Simulation summary

* monoclinic Bi1 F8 Mg1 Sb1 [Cm]: rVV10 ΔEf -2.8 eV atom⁻¹
* CoHgC4N4Se3S [P1]: MACE-MPA-0 (machine-learned potential) ΔEf 0.2 eV atom⁻¹